Computed values

We ran r2SCAN on TaRu3 (R-3m) and found that its mean Bader charge (Ta) is 1.40 e and its mean Bader charge (Ru) is -0.47 e.

We ran r2SCAN on Zr4Nb3 (P21/m) and found that its nearest neighbours (Nb–Nb) is 2.69 Å, its nearest neighbours (Zr–Nb) is 2.91 Å and its nearest neighbours (Zr–Zr) is 2.92 Å.

When Ca2Ir3PdSn4 (P-4m2) is calculated with r2SCAN, the absorption of a small sphere in water (400 to 700 nm) is 27 μm²/μm³ and the absorption of a small sphere in water (700 to 1350 nm) is 4.9 μm²/μm³.

We ran r2SCAN on Ba2Pd12P7 (P-3) and found that its plasma frequency is 2.51 eV, its rms Fermi velocity is 2.56 ×10⁵ m/s, its resistivity times mean free path is 22.1 ×10⁻¹⁶ Ω m², its lowest plasma frequency is 2.06 eV, its highest plasma frequency is 3.23 eV and its resistivity times mean free path along best axis is 14.7 ×10⁻¹⁶ Ω m².

When BaPd(NO₂)₄·H₂O (No. 14) is calculated with r2SCAN, the electron mass (along b) is 5.6 m_e, the electron mass (at 7° from a) is 12 m_e and the electron mass (at 7° from the normal to the ab plane) is 16 m_e.

We ran r²SCAN+rVV10 on ordered Y₂AsTe₀.₅Se₀.₅ (No. 10) and found that its elastic constant (C46) is 23.3 GPa.

We ran r2SCAN on HfTiPdAg (No. 99) and found that its sizes of spin moments (with spin-orbit coupling, Ti) is 0.45 μB.

When Fr₂CuBrCl₆ (No. 139) is calculated with r²SCAN+rVV10, the calculated least direct gap is 0.77 eV, the calculated band gap with spin-orbit coupling is 0.69 eV and the calculated least direct gap with spin-orbit coupling is 0.69 eV.

We ran r2SCAN on Sc₂Co₃Rh (No. 194) and found that its volume is 14.4 Å³/atom.

We ran r²SCAN + SOC on Hg₂Cr₂O₈·H₂O (No. 15) and found that its valence spin splitting is 0.00 meV, its valence spin splitting coefficient α is 0.00 eV Å, its conduction spin splitting is 0.00 meV and its conduction spin splitting coefficient α is 0.00 eV Å.

We ran r2SCAN on NbW (No. 65) and found that its permittivity at 633 nm (ε1) is -3.9 and its permittivity at 633 nm (ε2) is 25.

We ran r2SCAN on LaFeBN (No. 129) and found that its elastic constant (C11) is 218 GPa, its elastic constant (C12) is 163 GPa, its elastic constant (C13) is 71.5 GPa, its elastic constant (C33) is 233 GPa, its elastic constant (C44) is 70.4 GPa and its elastic constant (C66) is 135 GPa.

When HfNi₄Ir (No. 216) is calculated with r2SCAN, the states at the Fermi level per eV per atom of its element (Hf 5d) is 0.28, the states at the Fermi level per eV per atom of its element (Ni 3d) is 0.59 and the states at the Fermi level per eV per atom of its element (Ir 5d) is 0.77.

We ran r²SCAN+rVV10 on C₃₀H₄₄N₂O₄ (No. 2) and found that its electrons per atom (filled shells, N 2p) is 3.5 and its band centre from the valence band top (filled shells, N 2p) is -3.17 eV.

When Au5Zn3In (P63/mcm) is calculated with r2SCAN, the calculated band gap with spin-orbit coupling is 0.00 eV.

When Sc3AuN (R-3c) is calculated with r2SCAN, the reflectance (450 nm) is 40 %, the reflectance (550 nm) is 37 %, the reflectance (633 nm) is 36 % and the reflectance (650 nm) is 36 %.

When Nb5C2 (C2/c) is calculated with r2SCAN, the resistivity times mean free path along worst axis is 25.2 ×10⁻¹⁶ Ω m².

We ran r²SCAN+U+rVV10 on CoTa₂F₁₂ (No. 2) and found that its net magnetic moment is 0.20 μB/atom.

We ran r2SCAN on Rb₃LiPu₂O₆ (No. 12) and found that its sizes of spin moments (with spin-orbit coupling, Pu) is 3.43 μB and its net spin moment (with spin-orbit coupling) is 7.72 μB per formula unit.

We ran r2SCAN on W₆Mo₅Fe (No. 2) and found that its states at Fermi level with spin-orbit coupling is 0.41 per eV per atom.

When CsHgBr₂ (No. 121) is calculated with HSE06, the calculated band gap is 1.27 eV.

When AgZn₂F₆ (No. 12) is calculated with r2SCAN, the mean electron effective mass is 4.40 m_e.

When Mo₂SiP (No. 44) is calculated with r2SCAN, the unscreened plasma energy of free electrons is 4.25 eV, the least unscreened plasma energy over polarisations is 3.42 eV, the lowest plasmon is 21.88 eV, the sunlight absorbed by an opaque piece is 50 %, the daylight through a 10 nm film is 23 % and the width of hyperbolic range is 0.00 eV.

We ran r2SCAN on Ag₇Zn₂GaSn₂ (No. 65) and found that its width of hyperbolic range is 0.00 eV and its mean interband ε2 from 800 to 2500 nm is 51.